{"formula": "KMn4As3", "sg": "No. 123", "xc": "PBEsol", "DOS within ~0.2 eV of EF [states/eV per atom]": 0.577, "electron spin polarization in an energy window around EF [%]": -17.27, "max. atomic spin moment ms [Bohr magnetons]": 2.165}
{"formula": "ZrTaSnTe6", "sg": "No. 8", "xc": "r²SCAN", "DOS within ~0.2 eV of EF [states/eV per atom]": 0.262}
{"formula": "In2Al2NAs3", "sg": "No. 25", "xc": "PBEsol", "DOS within ~0.2 eV of EF [states/eV per atom]": 0.035}
{"formula": "PdNi2Al", "sg": "No. 123", "xc": "PBEsol", "DOS within ~0.2 eV of EF [states/eV per atom]": 0.900, "mean Fermi velocity ⟨vF⟩ [10⁵ m/s]": 2.615, "electron spin polarization in an energy window around EF [%]": -37.82, "G_VRH [GPa]": 83.87, "VRH Young's modulus [GPa]": 220.2, "elastic stiffness coefficient c11 [GPa]": 257.1}
{"formula": "TlSb2", "sg": "P6/mmm", "case": "on the lattice of TlBi2", "xc": "PBEsol", "DOS within ~0.2 eV of EF [states/eV per atom]": 0.520}
{"formula": "CaIrSn2", "sg": "No. 63", "xc": "BEEF-vdW", "DOS within ~0.2 eV of EF [states/eV per atom]": 0.384}
{"formula": "MgLa2FeO6", "sg": "No. 12", "case": "at 2 GPa", "xc": "PBEsol", "DOS within ~0.2 eV of EF [states/eV per atom]": 0.525, "electron spin polarization in an energy window around EF [%]": -100, "max. atomic spin moment ms [Bohr magnetons]": 1.658}
{"formula": "V2MnAl", "sg": "No. 131", "case": "on the lattice of V2MoAl", "xc": "r²SCAN", "DOS within ~0.2 eV of EF [states/eV per atom]": 0.636}
{"formula": "RbCuFeTe2", "sg": "No. 119", "xc": "LDA", "remark": "not the ground state", "DOS within ~0.2 eV of EF [states/eV per atom]": 0.833, "electron spin polarization in an energy window around EF [%]": -65.05, "max. atomic spin moment ms [Bohr magnetons]": 3.062}
{"formula": "Cu4AuSn", "sg": "C2", "xc": "TM", "DOS within ~0.2 eV of EF [states/eV per atom]": 0.268}
{"formula": "Ti2MoCu", "sg": "No. 225", "xc": "AM05", "DOS within ~0.2 eV of EF [states/eV per atom]": 0.802, "mean Fermi velocity ⟨vF⟩ [10⁵ m/s]": 3.614}
{"formula": "A15 tantalum", "xc": "HSE06", "DOS within ~0.2 eV of EF [states/eV per atom]": 0.418}